When the Sc_{Zr}-Va_{O} complex in monoclinic ZrO2 in P21/c, No. 14 (charge 0, spin 1/2, on the O site with 3 Zr at a mean 2.09 Å, about C1 symmetry, nucleus: Zr with 6 O at 2.04 to 2.26 Å, with the most spin) is calculated with PBEsol on HSE06 geometries, the N↑ − N↓ in the atom's Voronoi cell is 0.294 electrons.
When CFO on Ru(0001) with 9.8 preadsorbed O atoms per nm² (supercell area of 1.02 nm²) is calculated with optB88-vdW//rev-vdW-DF2 (remark: the same calculation in rev-vdW-DF2 missed its lab check on clean surfaces; an adsorbed state may be short-lived), the adsorption energy penalty vs. the clean surface (positive = weaker binding) is 0.62 eV.
We ran PBEsol on HSE06 geometries on Mo_{Si} in 4H-SiC in P63mc, No. 186 (4H polytype, charge -1, spin 3/2, on the quasi-cubic site of Si, about Cs symmetry, nucleus: Si with 4 C at 1.83 to 1.89 Å, 3.12 Å from the atom with the most spin, mean of 2 alike) and found that its N↑ − N↓ in the atom's Voronoi cell is 0.039 electrons.
We ran ωB97X-D3(BJ) on GaHF2 + H2 → GaH2F + HF (gas-phase protonolysis) and found that its length of the new gallium–hydrogen bond in the first reaction product is 1.55 Å, its first-product Mayer bond order for the newly created Ga–H bond is 0.96, its partial atomic charge (Hirshfeld) on Ga in product 1 is 0.54 e, its new H–F bond length in the second product is 0.93 Å and its second-product Mayer bond order for the newly created H–F bond is 0.97.
When the Li_{Ga}-Sc_{Ga} complex in GaN (gallium nitride) (charge 0, spin 1, about Cs symmetry, nucleus: Sc with 4 N at 2.02 to 2.11 Å, part of the defect, 4.61 Å from the atom with the most spin) is calculated with DFT-HSE06, the N↑ − N↓ in the atom's Voronoi cell is 0.006 electrons, the net p-electron spin within the atom's projector augmented-wave sphere is 0.002 electrons and the atomic d spin population ρd (PAW sphere) is 0.006 electrons.
We ran DFT-r2SCAN on the Au_{Si}-Na_{i} complex in Si (overall spin moment 1 μB when the defect charge is +1, 0 μB when it is 0) (remark: the spin is unsure; such energies were too low in their lab check) and found that its classical (Franck-Condon) emission energy for radiative electron capture at charge +1 is 0.52 eV and its vertical photoionisation energy for hole release from charge state +1 is 0.25 eV.
When the reaction NH3* → NH2* + H* on Rh(111) precovered with 2.5 Me-amd per nm² (1.57 nm² cell, Me-amd: N,N'-dimethylacetamidinate) is calculated with RPBE//rev-vdW-DF2 (remark: the clean surface's cell may differ in width), the ETS(covered) − ETS(clean), both relative to the gas phase is 0.26 eV.
We ran CCSD(T)//ωB97X-D3(BJ) on gaseous GaMe2(tBu) (name: (tert-butyl)dimethylgallium) (remark: not checked against measurements) and found that its adiabatic ionization energy (AIE) is 7.66 eV.
We ran B3LYP-D4/C-PCM with 12 explicit outer waters on aqueous-phase [Ti(H3SiO4)2(OH)3(H2O)]− (octahedral, singlet, ligand bound by 2 O, protonated at O ×6; ligand, in any protonation state: silicate) and found that its mean coordination bond length ⟨Ti–O_lig⟩ is 1.964 Å, its Ti–O(H) bond length (avg.) is 1.928 Å, its mean Ti–O(H2O) bond length is 2.140 Å, its number of hydrogen bonds donated to outer-sphere water molecules is 8 and its number of hydrogen bonds accepted from outer-sphere water molecules is 8.
We ran TASK on r2SCAN geometries on AlAs (F-43m) with S replacing 3.12% of the As atoms (6.8×10²⁰ cm⁻³) (periodically doped with neutral impurities, r2SCAN cell parameters from before doping, excluding SOC) (remark: the same calculation in HSE06 missed its lab check) and found that its theoretical change in the gap between the host-like VBM and CBM on doping is -0.027 eV.
We ran r2SCAN+rVV10 on a free-standing HfO2 slab (parent phase: antipolar orthorhombic Pbca, orientation: (011), cation layers: 8) (Miller indices referred to a 10.0 × 5.2 × 5.0 Å cell, 6 H2O adsorbed per 72 Å² surface cell on each side) (remark: not checked against measurements) and found that its deviation of the cation interplanar spacing d_1,2 from its bulk value (planes indexed from the surface, averaged over the two film surfaces) is -4.0 %, its deviation of the cation interplanar spacing d_2,3 from its bulk value (planes indexed from the surface, averaged over the two film surfaces) is 1.5 %, its deviation of the cation interplanar spacing d_3,4 from its bulk value (planes indexed from the surface, averaged over the two film surfaces) is -0.7 % and its deviation of the cation interplanar spacing d_4,5 from its bulk value (planes indexed from the surface, averaged over the two film surfaces) is 0.6 %.
We ran HSE06 (partly with r2SCAN force constants) + T-matrix and Boltzmann transport on V on Zn's site in ZnInGaO4 in R3m (ordered model, charge +3, no free-carrier scattering, 1e20 defects/cm³) (remark: the same calculation in r2SCAN missed its lab check on dopants that give free carriers; the real, disordered material conducts heat much less well) and found that its mode-averaged phonon scattering rate at 1.5 THz due solely to defect-induced mass disorder is 0.024 ns⁻¹ and its mode-averaged phonon scattering rate at 3 THz due solely to defect-induced mass disorder is 1.0 ns⁻¹.
We ran r2SCAN with HSE06 band edges on interstitial Mo in Al7BN8 in Cm (an ordered alloy) (remark: a lower state may be missing; less sure for a partly filled d or f shell; the host's gap may be too narrow) and found that its double donor level (2+/+) above Ev is 1.72 eV, its double donor level (2+/+) below Ec is 3.37 eV, its donor level (+/0) above Ev is 2.41 eV, its donor ionization energy (+/0) is 2.67 eV, its acceptor ionization energy (0/−) is 4.20 eV and its acceptor level (0/−) below Ec is 0.89 eV.
We ran r2SCAN ΔSCF on r2SCAN+rVV10 geometries on a C atom (in CH4InO; bonded to 3 H and In) of the adsorbed product of the step O-InMe2* + H2O → O-InMe(OH)* + CH4 (earlier: InMe3 binds at O-H and loses Me as CH4) on rutile SnO2(110) bearing terminal and bridging OH at 4.7 and 4.7 nm⁻² respectively (areal coverage of 0.78 per square nanometer) (remark: its lab check passed, but had no case like this; the product may have lower forms) and found that its BE(C 1s) relative to E_vac of the surface prior to adsorption (single-line experimental calibration) is 289.82 eV.
When an F atom (bonded to Si of the surface; one of 2 alike) of reacted ClF3 (split into CH3Cl (with CH3 from the slab, with no bond to the surface), CH3F (with CH3 from the slab, with no bond to the surface) and 2 × F (on Si)) on TMS-functionalized α-cristobalite SiO2(101) with 2.4 O-TMS and 2.4 OH per nm² (areal coverage of 0.61 per square nanometer) is calculated with HSE06 ΔSCF on r2SCAN+rVV10 geometries (remark: not checked against measurements; one of several forms of this termination; other products may be lower), the core-level F 1s binding-energy shift relative to F bonded to Cl in gaseous ClF3, a mean over 3 such atoms is -2.22 eV.
When the F_{O}-Mg_{Ti} complex in rutile (TiO2) (charge 0, spin 1/2, about C1 symmetry, nucleus: O with 3 Ti at 1.93 to 2.06 Å, 2.69 Å from the atom with the most spin, mean of 2 alike) is calculated with r2SCAN on HSE06 geometries (remark: this charge is never the stable one; in a test radical the isotropic part was over 25% off the all-electron value), the ¹⁷O isotropic hyperfine coupling constant is -10.4 MHz and the ¹⁷O dipolar hyperfine coupling T (A∥ = a_iso + 2T) is -7.91 MHz.